compound  case  method  remark  reaction energy ΔE (from the isolated molecule and bare glass, byproduct released as gas, negative if favorable) [eV]
Si<sub>36</sub>F<sub>8</sub>O<sub>68</sub> model of FSG (SiOF) containing 7 atom % F  reaction Si-F + HCl → Si-Cl + HF of one molecule with one Si-F bond, one 1.58 Å bond taken as typical, bond lengths at the attacked Si: 1.58 Å to F and 1.60, 1.60, 1.62 Å to O, outgoing F attached to 1 Si  r2SCAN+rVV10  this method missed its lab check on reaction energies; the glass is a bond-switching model  0.66